{"compound": "Cs2Ce2PuS6", "space_group": "C2/m, No. 12", "method": "r2SCAN+rVV10", "total DOS at the Fermi energy calculated with SOC [per eV per atom]": 1.23}
{"compound": "Hf4CuZn", "space_group": "P4/mmm, No. 123", "method": "r²SCAN", "total DOS at the Fermi energy calculated with SOC [per eV per atom]": 0.61, "atomisation energy per atom including spin-orbit effects [eV per atom]": 5.09}
{"compound": "La2AuGa10", "space_group": "I4/mmm, No. 139", "method": "r²SCAN", "total DOS at the Fermi energy calculated with SOC [per eV per atom]": 0.25}
{"compound": "Ti4ZnBi2", "space_group": "I4/mcm, No. 140", "method": "r²SCAN", "total DOS at the Fermi energy calculated with SOC [per eV per atom]": 0.62}
{"compound": "Ca6Ag5Sb", "space_group": "Immm, No. 71", "method": "r²SCAN", "total DOS at the Fermi energy calculated with SOC [per eV per atom]": 0.45}
{"compound": "PaCoP", "space_group": "P-3m1, No. 164", "method": "r²SCAN", "total DOS at the Fermi energy calculated with SOC [per eV per atom]": 0.63}
{"compound": "Sc3Hf2TaN6", "space_group": "C2/m, No. 12", "method": "r²SCAN", "total DOS at the Fermi energy calculated with SOC [per eV per atom]": 0.27, "atomisation energy per atom including spin-orbit effects [eV per atom]": 7.00}
{"compound": "K4Pa3PuTe8", "space_group": "R-3m, No. 166", "method": "r2SCAN+rVV10", "total DOS at the Fermi energy calculated with SOC [per eV per atom]": 0.52}
{"compound": "W2Co3Pt4", "space_group": "C2/m, No. 12", "method": "r²SCAN", "total DOS at the Fermi energy calculated with SOC [per eV per atom]": 0.56, "atomisation energy per atom including spin-orbit effects [eV per atom]": 5.65}
{"compound": "WCo7", "space_group": "Fm-3m, No. 225", "method": "r²SCAN", "total DOS at the Fermi energy calculated with SOC [per eV per atom]": 0.91, "atomisation energy per atom including spin-orbit effects [eV per atom]": 4.82}
{"compound": "Pd8InSb2", "space_group": "Cm, No. 8", "method": "r²SCAN", "total DOS at the Fermi energy calculated with SOC [per eV per atom]": 0.38}
{"compound": "CsAg4Pb3Cl12", "space_group": "R32, No. 155", "method": "r2SCAN+rVV10", "total DOS at the Fermi energy calculated with SOC [per eV per atom]": 0.41}